| Compound | Symmetry | Case | Method | Remark | Result |
|---|---|---|---|---|---|
| bixbyite indium oxide | - | Ag incorporated on the In sublattice (AgIn), charge -1, spin 1/2, on the In site with 6 O at a mean 2.19 Å, about C2 symmetry, nucleus: In with 6 O at 2.14 to 2.24 Å, 3.77 Å from the atom with the most spin, mean of 2 alike | HSE06 | the sign means little, as η is near 1 | NQCC of ¹¹⁵In 84.5 MHz; EFG asymmetry (V_xx − V_yy)/V_zz 0.94 |
| IGZO | P2/m, no. 10 | pair made of a Zn-on-Ga antisite and Hf incorporated on the In sublattice (ZnGa–HfIn), Ga and Zn ordered in rows, charge +1, spin 1/2, on the In site with 6 O at a mean 2.19 Å, about Cs symmetry, nucleus: In with 6 O at 2.15 to 2.25 Å, 3.14 Å from the atom with the most spin | HSE06 | - | NQCC of ¹¹⁵In 188 MHz; EFG asymmetry (V_xx − V_yy)/V_zz 0.49; Voronoi spin population of the atom -0.002 electrons; net s-electron spin within the atom's projector augmented-wave sphere -0.001 electrons; p-projected spin magnetization within the atom's PAW sphere -0.001 electrons |